{"compound": "YAg2BiSe4", "space_group": "P2/m", "method": "DFT (r2SCAN)", "shear modulus of elasticity [GPa]": 19.0, "elastic modulus [GPa]": 51.7, "transverse contraction ratio": 0.36, "density [g/cm³]": 7.02, "bulk modulus [GPa]": 60.2, "universal anisotropy factor A_U": 0.79}
{"compound": "SrAg2Al3", "space_group": "P6/mmm", "method": "DFT (r2SCAN)", "minimum silver–aluminum bond distance d_min [angstrom]": 2.74, "minimum strontium–silver bond distance d_min [angstrom]": 3.25}